First-principles data

compound  system  method  remark  result
AlN  Ge-H pair (Ge_Al–Hᵢ), charge state -1, total spin 1/2, point group approx. Cs  DFT-HSE06  this charge is never the stable one  net spin magnetization summed over all Al sites 0.10 electrons; net spin magnetization summed over all Ge sites 0.30 electrons; net spin magnetization summed over all H sites 0.01 electrons; net spin magnetization summed over all N sites 0.59 electrons
corundum (Al₂O₃)  C-Y pair (C_Al–Y_Al), defect charge 0, electron spin 1/2, point symmetry ~C1  DD-PBE0 on HSE06 geometries  -  net spin magnetization summed over all Al sites 0.04 electrons; net spin magnetization summed over all C sites 0.67 electrons; net spin magnetization summed over all O sites 0.28 electrons; net spin magnetization summed over all Y sites 0.01 electrons